Crystal  Symmetry  Functional  Calculated band-gap energy [eV]  lab value
ordered HgS0.5Se0.5  R3m  PBE+D3  0.0  -
tetragonal BaTiO3  P4mm  GW (G0W0@PBE)  3.3  band gap = 3.25 eV